Relaxed structures from a DFT study of the reaction O-H* + Ga(NMe2)3 → O-Ga(NMe2)2* + HNMe2 (first ligand exchange) on hydroxylated monoclinic HfO2(-111), with 2.3 terminal OH and 2.3 bridging OH per nm²

They can include metastable forms and reference structures, such as a clean host or a free molecule. Learned potentials proposed many of the starting structures, and made any amorphous part.

A slab (C6GaH30Hf36N3O78), relaxed in r2SCAN+rVV10 with the first 45 atoms held:
154
Lattice="11.8704 0 0 -4.9449 11.0328 0 0 0 27.5" pbc="T T F"
H 5.751 0.775 6.004
H 0.148 4.439 6
H 6.411 8.122 6.001
O 6.536 0.742 6.556
O 0.933 4.409 6.553
O 7.196 8.091 6.554
H 7.313 2.317 6.789
H 1.708 5.995 6.787
H -3.897 9.674 6.787
O 7.827 3.063 7.194
O 2.221 6.74 7.193
O -3.384 10.418 7.194
O 10.59 0.437 7.717
O 4.985 4.115 7.717
O -0.62 7.793 7.717
O 4.18 0.523 7.891
O -1.425 4.201 7.891
O 4.84 7.878 7.891
O 1.743 1.992 8.309
Hf 9.5 2.307 8.263
O 8.008 5.67 8.308
Hf 3.895 5.984 8.263
O 2.403 9.348 8.307
Hf -1.71 9.662 8.263
Hf 6.26 0.164 8.485
O 8.253 0.694 8.528
Hf 3.756 2.563 8.468
Hf 0.655 3.841 8.484
O 2.648 4.372 8.528
Hf -1.849 6.241 8.467
Hf 6.92 7.519 8.484
O -2.957 8.05 8.527
Hf 4.416 9.918 8.467
Hf 0.508 0.409 8.787
Hf 6.774 4.087 8.787
Hf 1.168 7.764 8.787
O 5.817 2.116 9.188
O 0.213 5.793 9.187
O 6.478 9.47 9.187
O -0.556 2.245 9.378
O 5.71 5.923 9.378
O 0.104 9.6 9.378
O 8.502 3.201 9.728
O 2.897 6.879 9.728
O -2.708 10.556 9.728
O 3.699 2.767 10.43
O -1.908 6.453 10.44
O 4.368 10.12 10.436
O 6.613 0.147 10.791
O 1.004 3.835 10.786
O 7.286 7.511 10.806
O 0.208 0.291 10.945
O 6.469 3.977 10.933
O 0.862 7.66 10.951
Hf 5.495 1.975 11.288
Hf -0.132 5.67 11.326
Hf 6.156 9.328 11.291
Hf -0.267 2.281 11.535
Hf 6 5.962 11.535
O 4.219 0.418 11.599
O -1.389 4.082 11.603
O 4.884 7.771 11.607
Hf 0.385 9.641 11.599
O 9.628 1.668 11.676
Hf 8.511 3.478 11.744
O 4.021 5.367 11.672
Hf 2.898 7.178 11.745
O -1.589 9.039 11.704
Hf -2.684 10.862 11.748
Hf 8.358 0.113 11.984
Hf 2.754 3.807 11.964
Hf -2.808 7.444 12.022
O 1.766 1.807 12.335
O 8.034 5.454 12.345
O 2.437 9.155 12.349
O 7.225 1.944 12.505
O 1.627 5.635 12.51
O -3.964 9.306 12.542
O 4.562 3.014 12.833
O -1.075 6.636 12.896
O 5.216 10.332 12.857
O -0.28 2.555 13.565
O 5.998 6.236 13.569
O 0.384 9.932 13.615
O 8.786 3.494 13.901
O 3.204 7.196 13.903
O -2.4 10.944 13.934
O 2.428 3.685 14.048
O -3.221 7.295 14.127
O 3.1 11.03 14.079
Hf 1.466 1.708 14.485
Hf 7.753 5.337 14.463
Hf 2.096 9.053 14.485
Hf -3.605 9.304 14.688
O 5.587 1.418 14.809
Hf 7.581 1.92 14.813
Hf 4.5 3.234 14.785
O -0.008 5.063 14.833
Hf 1.97 5.603 14.788
O 6.282 8.736 14.834
Hf 5.151 10.565 14.814
O 0.245 0.092 14.983
Hf -1.268 3.453 15.042
Hf -1.131 6.884 14.987
Hf 4.973 7.161 15
O 0.915 7.445 14.987
O 6.515 3.788 15.054
O -1.567 8.932 15.224
Hf -0.653 10.877 15.212
O 9.667 1.56 15.42
O 4.069 5.271 15.428
O 3.251 1.758 15.537
O 9.479 5.255 15.557
O 3.918 9.021 15.554
O 0.406 2.685 16.098
O 1.161 10.089 16.075
O 6.624 6.35 16.163
H 0.945 3.434 16.483
H 1.673 10.831 16.491
O 1.781 4.876 16.705
H 6.364 5.612 16.726
O -3.689 8.706 16.735
O 7.346 1.355 16.764
H 7.558 7.976 16.885
H 1.524 0.25 17.17
H 2.623 4.798 17.162
H 8.171 1.306 17.255
N -1.001 7.172 17.384
H 0.767 8.349 17.359
N -1.413 10.585 17.463
H 1.018 6.634 17.741
C 2.371 0.399 17.842
H 2.642 1.455 17.81
Ga -2.105 8.738 17.794
H -0.86 5.135 17.929
H -2.515 5.783 17.922
C 0.361 7.492 17.889
C -1.479 6.01 18.164
H 4.928 0.91 18.32
H 0.496 10.254 18.348
C -0.362 10.911 18.455
H 2.04 0.149 18.857
H 7.125 9.171 18.94
H 0.336 7.714 18.963
H -1.404 6.197 19.239
N -2.807 8.611 19.523
H -0.758 10.818 19.473
C 7.715 9.01 19.844
H 7.203 8.244 20.449
H -4.192 9.946 20.431
H -0.983 8.191 20.483
C -2.012 8.468 20.716
H -1.973 9.398 21.312
H -2.417 7.688 21.382

A slab (H12Hf36O78), relaxed in r2SCAN+rVV10 with the first 45 atoms held:
126
Lattice="11.8704 0 0 -4.9449 11.0328 0 0 0 27.5" pbc="T T F"
H 5.751 0.775 6.004
H 0.148 4.439 6
H 6.411 8.122 6.001
O 6.536 0.742 6.556
O 0.933 4.409 6.553
O 7.196 8.091 6.554
H 7.313 2.317 6.789
H 1.708 5.995 6.787
H -3.897 9.674 6.787
O 7.827 3.063 7.194
O 2.221 6.74 7.193
O -3.384 10.418 7.194
O 10.59 0.437 7.717
O 4.985 4.115 7.717
O -0.62 7.793 7.717
O 4.18 0.523 7.891
O -1.425 4.201 7.891
O 4.84 7.878 7.891
O 1.743 1.992 8.309
Hf 9.5 2.307 8.263
O 8.008 5.67 8.308
Hf 3.895 5.984 8.263
O 2.403 9.348 8.307
Hf -1.71 9.662 8.263
Hf 6.26 0.164 8.485
O 8.253 0.694 8.528
Hf 3.756 2.563 8.468
Hf 0.655 3.841 8.484
O 2.648 4.372 8.528
Hf -1.849 6.241 8.467
Hf 6.92 7.519 8.484
O -2.957 8.05 8.527
Hf 4.416 9.918 8.467
Hf 0.508 0.409 8.787
Hf 6.774 4.087 8.787
Hf 1.168 7.764 8.787
O 5.817 2.116 9.188
O 0.213 5.793 9.187
O 6.478 9.47 9.187
O -0.556 2.245 9.378
O 5.71 5.923 9.378
O 0.104 9.6 9.378
O 8.502 3.201 9.728
O 2.897 6.879 9.728
O -2.708 10.556 9.728
O 3.708 2.785 10.428
O -1.912 6.452 10.435
O 4.372 10.134 10.443
O 6.622 0.14 10.8
O 1.006 3.838 10.773
O 7.286 7.524 10.804
O 0.201 0.291 10.949
O 6.471 3.979 10.938
O 0.862 7.663 10.946
Hf 5.497 1.974 11.291
Hf -0.113 5.655 11.283
Hf 6.155 9.335 11.299
Hf -0.269 2.284 11.537
Hf 5.998 5.965 11.542
O 4.221 0.416 11.559
O -1.389 4.084 11.591
O 4.881 7.771 11.57
Hf 0.377 9.642 11.597
O 9.632 1.658 11.71
O 4.036 5.372 11.704
O -1.6 9.035 11.692
Hf -2.69 10.87 11.738
Hf 8.511 3.478 11.754
Hf 2.902 7.186 11.757
Hf 8.353 0.102 12.005
Hf 2.76 3.814 11.966
Hf -2.848 7.469 12.011
O 1.77 1.826 12.314
O 8.028 5.455 12.353
O 2.417 9.152 12.376
O 7.228 1.943 12.512
O 1.631 5.641 12.491
O -3.97 9.319 12.577
O 4.556 2.995 12.836
O -1.077 6.642 12.836
O 5.194 10.257 12.894
O -0.265 2.578 13.558
O 6.034 6.346 13.573
O 0.368 9.94 13.621
O -2.339 10.955 13.838
O 8.799 3.507 13.923
O 3.223 7.208 13.922
O 2.45 3.696 14.054
O -3.224 7.309 14.116
O 3.087 11.024 14.102
Hf 1.496 1.723 14.463
Hf 7.768 5.358 14.489
Hf 2.088 9.058 14.523
O 0.241 0.144 14.831
O 5.564 1.392 14.823
Hf 7.562 1.91 14.825
Hf 4.504 3.221 14.793
O 0.024 5.031 14.752
Hf 2.006 5.614 14.81
Hf -1.099 6.83 14.792
Hf -3.519 9.38 14.753
Hf 5.175 10.578 14.841
Hf -1.252 3.447 15.041
O 6.512 3.782 15.009
O 0.918 7.429 15.001
Hf 5.021 7.176 15.052
O 6.404 8.793 15.14
O -1.499 8.792 15.159
Hf -0.714 10.825 15.195
O 9.678 1.55 15.423
O 4.09 5.289 15.436
O 3.933 9.019 15.546
O 3.248 1.767 15.57
O -2.337 5.291 15.576
O 0.431 2.678 16.098
O 6.636 6.264 16.145
O 1.051 10.053 16.142
O -2.589 10.418 16.44
H 0.95 3.428 16.493
H 1.564 10.791 16.552
O 1.728 4.983 16.727
H 6.358 5.518 16.689
O 7.33 1.365 16.769
H 1.923 0.133 16.867
H 8.141 1.313 17.282
H 2.517 4.946 17.273

A slab (C4GaH23Hf36N2O78), relaxed in r2SCAN+rVV10 with the first 45 atoms held:
144
Lattice="11.8704 0 0 -4.9449 11.0328 0 0 0 27.5" pbc="T T F"
H 5.751 0.775 6.004
H 0.148 4.439 6
H 6.411 8.122 6.001
O 6.536 0.742 6.556
O 0.933 4.409 6.553
O 7.196 8.091 6.554
H 7.313 2.317 6.789
H 1.708 5.995 6.787
H -3.897 9.674 6.787
O 7.827 3.063 7.194
O 2.221 6.74 7.193
O -3.384 10.418 7.194
O 10.59 0.437 7.717
O 4.985 4.115 7.717
O -0.62 7.793 7.717
O 4.18 0.523 7.891
O -1.425 4.201 7.891
O 4.84 7.878 7.891
O 1.743 1.992 8.309
Hf 9.5 2.307 8.263
O 8.008 5.67 8.308
Hf 3.895 5.984 8.263
O 2.403 9.348 8.307
Hf -1.71 9.662 8.263
Hf 6.26 0.164 8.485
O 8.253 0.694 8.528
Hf 3.756 2.563 8.468
Hf 0.655 3.841 8.484
O 2.648 4.372 8.528
Hf -1.849 6.241 8.467
Hf 6.92 7.519 8.484
O -2.957 8.05 8.527
Hf 4.416 9.918 8.467
Hf 0.508 0.409 8.787
Hf 6.774 4.087 8.787
Hf 1.168 7.764 8.787
O 5.817 2.115 9.188
O 0.213 5.793 9.187
O 6.478 9.47 9.187
O -0.555 2.245 9.378
O 5.71 5.923 9.378
O 0.105 9.6 9.378
O 8.502 3.201 9.728
O 2.897 6.879 9.728
O -2.708 10.556 9.728
O 3.698 2.76 10.43
O -1.905 6.454 10.441
O 4.361 10.119 10.432
O 6.609 0.147 10.787
O 1.006 3.828 10.786
O 7.284 7.502 10.8
O 0.206 0.295 10.939
O 6.472 3.979 10.936
O 0.864 7.66 10.948
Hf 5.494 1.974 11.289
Hf -0.124 5.664 11.311
Hf 6.156 9.329 11.292
Hf -0.269 2.276 11.533
Hf 6.001 5.959 11.541
O 4.221 0.416 11.618
O -1.385 4.085 11.604
O 4.886 7.77 11.61
Hf 0.389 9.639 11.591
O 9.624 1.676 11.67
Hf 8.511 3.489 11.748
O 4.019 5.364 11.666
Hf 2.903 7.178 11.746
O -1.581 9.034 11.706
Hf -2.689 10.846 11.754
Hf 8.358 0.118 11.976
Hf 2.756 3.804 11.963
Hf -2.824 7.456 12.021
O 1.772 1.79 12.346
O 8.035 5.465 12.361
O 2.433 9.155 12.353
O 7.227 1.946 12.504
O 1.63 5.635 12.506
O -3.967 9.305 12.51
O 4.562 3.016 12.831
O 5.206 10.356 12.84
O -1.061 6.637 12.885
O -0.278 2.541 13.564
O 5.979 6.212 13.575
O 0.388 9.93 13.615
O 8.8 3.491 13.899
O 3.208 7.2 13.907
O 2.428 3.68 14.045
O -2.401 10.905 13.973
O -3.177 7.318 14.126
O 3.093 11.028 14.08
Hf 1.471 1.696 14.486
Hf 7.738 5.352 14.494
Hf 2.104 9.041 14.492
O 6.241 8.754 14.729
O 5.599 1.426 14.783
Hf 7.593 1.932 14.799
Hf 4.504 3.256 14.782
O 0.01 5.039 14.802
Hf 1.996 5.6 14.784
Hf -3.672 9.296 14.764
Hf 5.131 10.57 14.799
Hf -1.096 6.807 14.921
O 0.215 0.11 14.973
Hf -1.267 3.431 15.037
O 6.517 3.786 15.015
Hf 4.995 7.153 15.027
O 0.926 7.426 15.015
Hf -0.612 10.926 15.165
O -1.472 8.91 15.3
O 9.66 1.565 15.427
O 4.069 5.265 15.413
O 3.264 1.766 15.534
O 9.505 5.243 15.553
O 3.918 9.018 15.568
O 0.418 2.683 16.1
O 6.699 6.419 16.103
O 1.15 10.076 16.084
H 0.952 3.437 16.477
H 7.223 7.166 16.477
H 1.672 10.818 16.49
O 7.331 1.349 16.747
O 1.78 4.899 16.708
O -3.714 8.795 16.708
H 8.15 1.308 17.248
H 2.619 4.827 17.171
Ga -1.956 8.834 17.168
H 1.574 0.302 17.256
N -1.102 7.163 17.46
H 0.81 8.067 17.512
N -1.367 10.64 17.508
C 2.424 0.435 17.924
H 2.701 1.491 17.919
H 8.986 6.099 17.877
H 0.768 6.383 18.045
C 0.232 7.333 18.073
H -1.389 5.211 18.199
C -1.868 6.195 18.256
H 0.53 10.17 18.334
H 5.034 0.844 18.422
C -0.296 10.854 18.5
H 2.098 0.162 18.935
H 0.149 7.663 19.118
H -1.903 6.485 19.314
H -0.68 10.714 19.518

A slab (C4GaH23Hf36N2O78), relaxed in r2SCAN+rVV10 with the first 45 atoms held:
144
Lattice="11.8704 0 0 -4.9449 11.0328 0 0 0 27.5" pbc="T T F"
H 5.751 0.775 6.004
H 0.148 4.439 6
H 6.411 8.122 6.001
O 6.536 0.742 6.556
O 0.933 4.409 6.553
O 7.196 8.091 6.554
H 7.313 2.317 6.789
H 1.708 5.995 6.787
H -3.897 9.674 6.787
O 7.827 3.063 7.194
O 2.221 6.74 7.193
O -3.384 10.418 7.194
O 10.59 0.437 7.717
O 4.985 4.115 7.717
O -0.62 7.793 7.717
O 4.18 0.523 7.891
O -1.425 4.201 7.891
O 4.84 7.878 7.891
O 1.743 1.992 8.309
Hf 9.5 2.307 8.263
O 8.008 5.67 8.308
Hf 3.895 5.984 8.263
O 2.403 9.348 8.307
Hf -1.71 9.662 8.263
Hf 6.26 0.164 8.485
O 8.253 0.694 8.528
Hf 3.756 2.563 8.468
Hf 0.655 3.841 8.484
O 2.648 4.372 8.528
Hf -1.849 6.241 8.467
Hf 6.92 7.519 8.484
O -2.957 8.05 8.527
Hf 4.416 9.918 8.467
Hf 0.508 0.409 8.787
Hf 6.774 4.087 8.787
Hf 1.168 7.764 8.787
O 5.817 2.115 9.188
O 0.213 5.793 9.187
O 6.478 9.47 9.187
O -0.555 2.245 9.378
O 5.71 5.923 9.378
O 0.105 9.6 9.378
O 8.502 3.201 9.728
O 2.897 6.879 9.728
O -2.708 10.556 9.728
O 3.699 2.759 10.429
O -1.904 6.457 10.44
O 4.36 10.124 10.434
O 6.612 0.146 10.789
O 1.006 3.828 10.784
O 7.284 7.504 10.8
O 0.205 0.295 10.94
O 6.472 3.979 10.936
O 0.865 7.661 10.948
Hf 5.497 1.973 11.287
Hf -0.124 5.664 11.31
Hf 6.154 9.331 11.293
Hf -0.269 2.277 11.534
Hf 6.002 5.96 11.541
O 4.223 0.415 11.617
O -1.387 4.086 11.598
O 4.886 7.769 11.607
Hf 0.389 9.639 11.592
O 9.624 1.677 11.677
Hf 8.51 3.49 11.748
O 4.02 5.362 11.666
Hf 2.904 7.175 11.744
O -1.579 9.034 11.708
Hf -2.688 10.846 11.753
Hf 8.357 0.119 11.985
Hf 2.755 3.803 11.96
Hf -2.824 7.456 12.02
O 1.774 1.789 12.343
O 8.035 5.468 12.358
O 2.434 9.153 12.354
O 7.227 1.947 12.506
O 1.629 5.635 12.504
O -3.966 9.307 12.51
O 4.561 3.01 12.827
O 5.2 10.351 12.844
O -1.059 6.637 12.885
O -0.264 2.562 13.56
O 5.982 6.215 13.575
O 0.393 9.934 13.62
O 8.799 3.505 13.901
O 3.21 7.196 13.904
O 2.432 3.682 14.042
O -2.394 10.906 13.972
O -3.173 7.319 14.126
O 3.08 11.021 14.094
Hf 1.47 1.698 14.483
Hf 7.741 5.355 14.494
Hf 2.114 9.033 14.486
O 6.247 8.749 14.734
O 5.603 1.43 14.815
Hf 7.615 1.939 14.811
Hf 4.504 3.259 14.772
O 0.013 5.041 14.804
Hf 1.997 5.6 14.784
Hf -3.67 9.297 14.764
Hf 5.131 10.568 14.804
Hf -1.092 6.807 14.92
O 0.221 0.108 14.963
Hf -1.266 3.43 15.041
O 6.514 3.79 15.008
Hf 4.998 7.151 15.03
O 0.929 7.427 15.015
Hf -0.611 10.928 15.159
O -1.464 8.912 15.304
O 9.681 1.548 15.356
O 4.07 5.263 15.414
O 3.263 1.769 15.534
O 9.51 5.247 15.554
O 3.918 9.006 15.567
O 0.419 2.681 16.099
O 6.699 6.416 16.108
O 1.166 10.076 16.095
H 0.953 3.434 16.479
H 7.222 7.162 16.481
H 1.724 10.767 16.508
O 1.781 4.899 16.708
O -3.71 8.794 16.708
O 7.463 1.553 16.796
H 1.568 0.29 17.25
H 2.621 4.831 17.17
Ga -1.954 8.83 17.167
H 6.675 1.846 17.26
N -1.095 7.165 17.464
H 0.814 8.075 17.515
N -1.37 10.642 17.514
C 2.412 0.427 17.924
H 2.681 1.485 17.922
H 8.997 6.094 17.881
H 0.778 6.39 18.046
C 0.239 7.339 18.076
H -1.376 5.211 18.202
C -1.857 6.193 18.26
H 0.542 10.213 18.33
H 4.954 0.862 18.512
C -0.318 10.847 18.523
H 2.08 0.149 18.932
H 0.156 7.668 19.121
H -1.893 6.482 19.318
H -0.695 10.643 19.532

A slab (C4GaH23Hf36N2O78), relaxed in r2SCAN+rVV10 with the first 45 atoms held:
144
Lattice="11.8704 0 0 -4.9449 11.0328 0 0 0 27.5" pbc="T T F"
H 5.751 0.775 6.004
H 0.148 4.439 6
H 6.411 8.122 6.001
O 6.536 0.742 6.556
O 0.933 4.409 6.553
O 7.196 8.091 6.554
H 7.313 2.317 6.789
H 1.708 5.995 6.787
H -3.897 9.674 6.787
O 7.827 3.063 7.194
O 2.221 6.74 7.193
O -3.384 10.418 7.194
O 10.59 0.437 7.717
O 4.985 4.115 7.717
O -0.62 7.793 7.717
O 4.18 0.523 7.891
O -1.425 4.201 7.891
O 4.84 7.878 7.891
O 1.743 1.992 8.309
Hf 9.5 2.307 8.263
O 8.008 5.67 8.308
Hf 3.895 5.984 8.263
O 2.403 9.348 8.307
Hf -1.71 9.662 8.263
Hf 6.26 0.164 8.485
O 8.253 0.694 8.528
Hf 3.756 2.563 8.468
Hf 0.655 3.841 8.484
O 2.648 4.372 8.528
Hf -1.849 6.241 8.467
Hf 6.92 7.519 8.484
O -2.957 8.05 8.527
Hf 4.416 9.918 8.467
Hf 0.508 0.409 8.787
Hf 6.774 4.087 8.787
Hf 1.168 7.764 8.787
O 5.817 2.115 9.188
O 0.213 5.793 9.187
O 6.478 9.47 9.187
O -0.555 2.245 9.378
O 5.71 5.923 9.378
O 0.105 9.6 9.378
O 8.502 3.201 9.728
O 2.897 6.879 9.728
O -2.708 10.556 9.728
O 3.698 2.76 10.43
O -1.905 6.454 10.441
O 4.361 10.119 10.432
O 6.609 0.147 10.787
O 1.006 3.828 10.786
O 7.284 7.502 10.8
O 0.206 0.295 10.939
O 6.472 3.979 10.936
O 0.864 7.66 10.948
Hf 5.493 1.974 11.289
Hf -0.124 5.664 11.311
Hf 6.156 9.329 11.292
Hf -0.269 2.276 11.534
Hf 6.001 5.959 11.541
O 4.221 0.416 11.618
O -1.385 4.085 11.604
O 4.886 7.77 11.61
Hf 0.389 9.639 11.591
O 9.624 1.677 11.669
Hf 8.511 3.489 11.748
O 4.019 5.364 11.666
Hf 2.903 7.178 11.746
O -1.581 9.034 11.706
Hf -2.689 10.846 11.754
Hf 8.358 0.118 11.977
Hf 2.756 3.804 11.963
Hf -2.824 7.456 12.021
O 1.772 1.791 12.346
O 8.035 5.465 12.361
O 2.433 9.155 12.353
O 7.227 1.946 12.503
O 1.63 5.635 12.506
O -3.967 9.305 12.51
O 4.562 3.017 12.831
O 5.206 10.356 12.84
O -1.06 6.638 12.885
O -0.277 2.542 13.564
O 5.98 6.213 13.575
O 0.387 9.929 13.616
O 8.8 3.491 13.899
O 3.208 7.2 13.907
O 2.428 3.68 14.045
O -2.401 10.905 13.973
O -3.177 7.318 14.126
O 3.094 11.028 14.079
Hf 1.47 1.696 14.486
Hf 7.738 5.352 14.494
Hf 2.104 9.041 14.492
O 6.241 8.755 14.73
O 5.6 1.426 14.784
Hf 7.593 1.932 14.8
Hf 4.505 3.256 14.782
O 0.01 5.04 14.802
Hf 1.996 5.6 14.784
Hf -3.672 9.296 14.765
Hf 5.131 10.57 14.799
Hf -1.095 6.808 14.921
O 0.215 0.11 14.973
Hf -1.267 3.432 15.037
O 6.518 3.786 15.014
Hf 4.995 7.153 15.028
O 0.926 7.426 15.014
Hf -0.612 10.926 15.165
O -1.472 8.91 15.3
O 9.661 1.565 15.427
O 4.069 5.265 15.412
O 3.264 1.766 15.533
O 9.506 5.243 15.553
O 3.917 9.018 15.568
O 0.418 2.684 16.1
O 6.699 6.419 16.103
O 1.15 10.076 16.084
H 0.952 3.437 16.477
H 7.223 7.165 16.478
H 1.672 10.818 16.49
O 7.332 1.35 16.747
O 1.78 4.899 16.708
O -3.713 8.794 16.708
H 8.151 1.31 17.249
H 2.619 4.827 17.171
Ga -1.955 8.833 17.169
H 1.57 0.296 17.256
N -1.098 7.164 17.46
H 0.81 8.078 17.51
N -1.369 10.641 17.508
C 2.421 0.435 17.923
H 2.694 1.491 17.913
H 8.997 6.091 17.88
H 0.778 6.392 18.038
C 0.237 7.339 18.07
H -1.373 5.211 18.2
C -1.858 6.193 18.257
H 0.528 10.174 18.337
H 5.035 0.849 18.412
C -0.297 10.86 18.498
H 2.096 0.164 18.935
H 0.155 7.666 19.116
H -1.893 6.483 19.315
H -0.679 10.728 19.517

A slab (C4GaH23Hf36N2O78), relaxed in r2SCAN+rVV10 with the first 45 atoms held:
144
Lattice="11.8704 0 0 -4.9449 11.0328 0 0 0 27.5" pbc="T T F"
H 5.751 0.775 6.004
H 0.148 4.439 6
H 6.411 8.122 6.001
O 6.536 0.742 6.556
O 0.933 4.409 6.553
O 7.196 8.091 6.554
H 7.313 2.317 6.789
H 1.708 5.995 6.787
H -3.897 9.674 6.787
O 7.827 3.063 7.194
O 2.221 6.74 7.193
O -3.384 10.418 7.194
O 10.59 0.437 7.717
O 4.985 4.115 7.717
O -0.62 7.793 7.717
O 4.18 0.523 7.891
O -1.425 4.201 7.891
O 4.84 7.878 7.891
O 1.743 1.992 8.309
Hf 9.5 2.307 8.263
O 8.008 5.67 8.308
Hf 3.895 5.984 8.263
O 2.403 9.348 8.307
Hf -1.71 9.662 8.263
Hf 6.26 0.164 8.485
O 8.253 0.694 8.528
Hf 3.756 2.563 8.468
Hf 0.655 3.841 8.484
O 2.648 4.372 8.528
Hf -1.849 6.241 8.467
Hf 6.92 7.519 8.484
O -2.957 8.05 8.527
Hf 4.416 9.918 8.467
Hf 0.508 0.409 8.787
Hf 6.774 4.087 8.787
Hf 1.168 7.764 8.787
O 5.817 2.116 9.188
O 0.213 5.793 9.187
O 6.478 9.47 9.187
O -0.556 2.245 9.378
O 5.71 5.923 9.378
O 0.104 9.6 9.378
O 8.502 3.201 9.728
O 2.897 6.879 9.728
O -2.708 10.556 9.728
O 3.697 2.76 10.43
O -1.905 6.454 10.44
O 4.361 10.118 10.432
O 6.609 0.147 10.787
O 1.006 3.828 10.786
O 7.284 7.502 10.8
O 0.206 0.295 10.939
O 6.472 3.979 10.936
O 0.864 7.66 10.948
Hf 5.493 1.974 11.289
Hf -0.124 5.664 11.311
Hf 6.156 9.329 11.292
Hf -0.269 2.276 11.534
Hf 6.001 5.959 11.541
O 4.221 0.416 11.618
O -1.385 4.085 11.604
O 4.886 7.77 11.61
Hf 0.389 9.639 11.592
O 9.624 1.676 11.67
Hf 8.511 3.489 11.748
O 4.019 5.364 11.666
Hf 2.903 7.178 11.746
O -1.581 9.034 11.706
Hf -2.689 10.846 11.754
Hf 8.358 0.117 11.976
Hf 2.756 3.804 11.963
Hf -2.824 7.456 12.021
O 1.772 1.79 12.346
O 8.035 5.465 12.361
O 2.433 9.155 12.353
O 7.227 1.946 12.503
O 1.63 5.635 12.506
O -3.967 9.305 12.51
O 4.562 3.017 12.83
O 5.206 10.356 12.84
O -1.061 6.638 12.885
O -0.278 2.542 13.564
O 5.979 6.212 13.575
O 0.387 9.929 13.616
O 8.799 3.491 13.899
O 3.208 7.2 13.907
O 2.428 3.68 14.045
O -2.401 10.905 13.973
O -3.177 7.318 14.126
O 3.094 11.028 14.079
Hf 1.47 1.696 14.486
Hf 7.738 5.352 14.494
Hf 2.104 9.041 14.492
O 6.24 8.754 14.729
O 5.599 1.426 14.784
Hf 7.593 1.932 14.799
Hf 4.504 3.256 14.782
O 0.01 5.039 14.802
Hf 1.996 5.6 14.785
Hf -3.672 9.296 14.765
Hf 5.131 10.57 14.799
Hf -1.095 6.808 14.921
O 0.215 0.11 14.973
Hf -1.267 3.431 15.037
O 6.517 3.786 15.015
Hf 4.995 7.152 15.027
O 0.926 7.426 15.014
Hf -0.612 10.925 15.165
O -1.472 8.91 15.3
O 9.66 1.565 15.427
O 4.069 5.265 15.412
O 3.264 1.766 15.534
O 9.505 5.243 15.553
O 3.917 9.018 15.568
O 0.418 2.683 16.1
O 6.699 6.42 16.103
O 1.15 10.076 16.084
H 0.952 3.437 16.477
H 7.223 7.166 16.477
H 1.672 10.818 16.49
O 7.331 1.35 16.747
O 1.779 4.898 16.707
O -3.714 8.793 16.707
H 8.149 1.31 17.249
H 2.618 4.826 17.172
Ga -1.956 8.833 17.169
H 1.571 0.298 17.256
N -1.1 7.164 17.459
H 0.809 8.074 17.51
N -1.369 10.64 17.507
C 2.422 0.435 17.923
H 2.697 1.491 17.914
H 8.992 6.095 17.88
H 0.774 6.388 18.038
C 0.235 7.337 18.07
H -1.38 5.21 18.197
C -1.862 6.193 18.256
H 0.529 10.174 18.336
H 5.032 0.848 18.417
C -0.298 10.858 18.499
H 2.097 0.164 18.935
H 0.152 7.664 19.116
H -1.894 6.482 19.315
H -0.681 10.72 19.517
